Computed values

| crystal | case | method | remark | desorption energy of the etch product [eV] |
|---|---|---|---|---|
| (1̄11) surface of β-ZrF₄ | reaction Zr(CH3)3* + F* → Zr vacancy + ZrF(CH3)3(g) at a top Zr atom (originally bonded to 6 F), 1.80 nm² cell | RPBE//r2SCAN+rVV10 | not checked against measurements | -0.49 |
| (100) surface of β-ZrF₄ | reaction Zr(OCH3)3* + F* → Zr vacancy + ZrF(OCH3)3(g) at a top Zr atom (originally bonded to 6 F), 1.54 nm² cell | rev-vdW-DF2//r2SCAN+rVV10 | not checked against measurements; a state may be metastable | 3.17 |
| bare α-Al2O3(0001) | reaction Al(acac)3* + 3 H* (on O) → Al vacancy holding 3 H + Al(acac)3(g) at a top Al atom (originally bonded to 3 O), 1.37 nm² cell | HSE06-D3(BJ)//r2SCAN+rVV10 | not checked against measurements; a state may be metastable; crowded by its periodic images | 4.94 |
| fluorinated beta-Ga₂O₃(010), 11.6 F/nm² | reaction GaBr2* + F* → Ga vacancy + GaFBr2(g) at a top Ga atom (originally bonded to 3 F and 2 O), 1.37 nm² cell | HSE06-D3(BJ)//r2SCAN+rVV10 | not checked against measurements; a state may be metastable; the surface is metastable, as it has a lower form | 4.13 |
| (001) facet of SnF₄ | reaction SnI* + 3 F* → Sn vacancy + SnF3I(g) at a top Sn atom (originally bonded to 6 F), 1.65 nm² cell | HSE06-D3(BJ)//r2SCAN+rVV10 | not checked against measurements | 4.03 |
| (011̄2) facet of InF₃ | reaction In(OCH3)* + 2 F* → In vacancy + InF2(OCH3)(g) at a top In atom (originally bonded to 6 F), 1.17 nm² cell | ωB97M-V//r2SCAN+rVV10 | not checked against measurements | 5.09 |
| (100) facet of AgCl | reaction Ag(CH3)* → Ag vacancy + Ag(CH3)(g) at a top Ag atom (originally bonded to 4 Cl), 1.81 nm² cell | rev-vdW-DF2//r2SCAN+rVV10 | not checked against measurements; includes a rearrangement of the surface; the whole slab distorted, so it may not be the real surface | 2.01 |
| alpha-AlF₃ (011̄2), 5-fold coordinated site | reaction Al(py)* + 3 F* → Al vacancy + AlF3(py)(g) (py = pyridine) at a top Al atom (originally bonded to 5 F), 1.92 nm² cell | r2SCAN+rVV10 | not checked against measurements | 5.95 |
| fluorinated rutile SnO2(110), with 9.3 F per nm² | reaction Sn(hfac)4* → Sn vacancy + Sn(hfac)4(g) at a top Sn atom (originally bonded to 5 O and 1 F), 1.29 nm² cell | ωB97M-V//r2SCAN+rVV10 | not checked against measurements; a state may be metastable; crowded by its periodic images; sensitive to the slab's thickness; the last uptake includes an O atom's return to its site | 2.04 |
| (101̄4) facet of MgCl₂ | reaction Mg(Me2amd)* + Cl* → Mg vacancy + MgCl(Me2amd)(g) (Me2amd = N,N'-dimethylacetamidinate) at a top Mg atom (originally bonded to 5 Cl), 1.56 nm² cell | ωB97M-V//r2SCAN+rVV10 | not checked against measurements | 3.19 |
| (0001) facet of LaF₃ | reaction LaCl3* → La vacancy + LaCl3(g) at a top La atom (originally bonded to 9 F), 1.33 nm² cell | ωB97M-V//r2SCAN+rVV10 | not checked against measurements | 7.21 |
| CoCl2(10-14) | reaction CoBr2* → Co vacancy + CoBr2(g) at a top Co atom (originally bonded to 5 Cl), 1.49 nm² cell | HSE06-D3(BJ)//r2SCAN+rVV10 | not checked against measurements | 3.06 |
| amorphous AlOF (a-AlOF) | reaction Al(NMe2)* + 2 F* → Al vacancy + AlF2(NMe2)(g) at a top Al atom (originally bonded to 4 F and 2 O), in a rebuilt form of the surface, 1.39 nm² cell | RPBE//r2SCAN+rVV10 | not checked against measurements; one site of one small amorphous model | 2.60 |
| (001) facet of CuCl₂ | reaction Cu(C2H5)2* → Cu vacancy + Cu(C2H5)2(g) at a top Cu atom (originally bonded to 4 Cl), 1.67 nm² cell | RPBE//r2SCAN+rVV10 | not checked against measurements; a lower magnetic state may exist; a state may be metastable; an electron also moves, which the equation doesn't show; its electronic state is in doubt | 1.45 |
| ZnF2(110) | reaction ZnBr2* → Zn vacancy + ZnBr2(g) at a top Zn atom (originally bonded to 5 F), 1.65 nm² cell | ωB97M-V//r2SCAN+rVV10 | not checked against measurements | 2.93 |
| CdF2(111) | reaction Cd(CH3COO)* + F* → Cd vacancy + CdF(CH3COO)(g) at a top Cd atom (originally bonded to 7 F), 1.50 nm² cell | r2SCAN+rVV10 | not checked against measurements | 4.73 |
| pristine (101) facet of anatase TiO₂ | reaction Ti(acac)4* + 4 H* (on O) → Ti vacancy holding 4 H + Ti(acac)4(g) at a top Ti atom (originally bonded to 5 O), 1.55 nm² cell | HSE06-D3(BJ)//r2SCAN+rVV10 | not checked against measurements; crowded by its periodic images | 3.88 |
| (110) facet of MgF₂ | reaction Mg(CO)* + 2 F* → Mg vacancy + MgF2(CO)(g) at a top Mg atom (originally bonded to 5 F), 1.58 nm² cell | rev-vdW-DF2//r2SCAN+rVV10 | not checked against measurements | 5.49 |
| bare NiO(100) | reaction Ni(HCOO)2* + 2 H* (on O) → Ni vacancy holding 2 H + Ni(HCOO)2(g) at a top Ni atom (originally bonded to 5 O), 1.38 nm² cell | rev-vdW-DF2//r2SCAN+rVV10 | not checked against measurements; another spin state is close in energy | 2.93 |
| m-HfO₂(1̄11) fluorinated to 18.3 F per nm² | reaction HfBr4* → Hf vacancy + HfBr4(g) at a top Hf atom (originally bonded to already come out onto the surface, 6.3 Å from its site, and has 6 F), in a rebuilt form of the surface, 1.31 nm² cell | RPBE//r2SCAN+rVV10 | not checked against measurements; a state may be metastable; the surface has many rebuilt forms, and lower ones may exist; the surface is metastable, as it has a lower form | 0.56 |
| (100) facet of HfF₄ | reaction Hf(OiPr)* + 3 F* → Hf vacancy + HfF3(OiPr)(g) at a top Hf atom (originally bonded to 6 F), 1.52 nm² cell | RPBE//r2SCAN+rVV10 | not checked against measurements | 0.99 |
| fivefold-coordinated site on GaF₃(011̄2) | reaction Ga(TMEDA)* + 3 F* → Ga vacancy + GaF3(TMEDA)(g) (TMEDA = tetramethylethylenediamine) at a top Ga atom (originally bonded to 5 F), 2.01 nm² cell | r2SCAN+rVV10 | not checked against measurements | 5.73 |
| clean wurtzite ZnO(101̄0) surface | reaction ZnCl2(N2H4)* + 2 H* (on O) → Zn vacancy holding 2 H + ZnCl2(N2H4)(g) at a top Zn atom (originally bonded to 3 O), 1.34 nm² cell | HSE06-D3(BJ)//r2SCAN+rVV10 | not checked against measurements; a state may be metastable | 3.86 |
| (111) facet of SrF₂ | reaction Sr(C2H5)* + F* → Sr vacancy + SrF(C2H5)(g) at a top Sr atom (originally bonded to 7 F), 1.29 nm² cell | RPBE//r2SCAN+rVV10 | not checked against measurements | 4.37 |